Calculated properties

Task: estimate the vdW-DF2 result for ordered ScOI0.5Br0.5 (space group #12) (remark: doubtful: the cell and its end members may not have kept one structure).
Answer: ΔH_mix relative to ScOI (C2/m) and ScOBr (C2/m) 10.81 meV atom⁻¹